Simulation summary

formula	space group	theory	result
Al6PAs3Sb2	#8	PET-OMAD-S (machine-learned potential)	modulus of rigidity (Hill average) 33.98 GPa; isotropic Young's modulus in the Voigt–Reuss–Hill (VRH) scheme 86.30 GPa
B2 ScCu	-	PET-OMAD-S (machine-learned potential)	modulus of rigidity (Hill average) 40.73 GPa; isotropic Young's modulus in the Voigt–Reuss–Hill (VRH) scheme 106.2 GPa; elastic tensor component C11 126.0 GPa; elastic tensor component C12 72.51 GPa; elastic tensor component C44 53.98 GPa; Poisson's ratio from the Hill-averaged bulk and shear moduli 0.304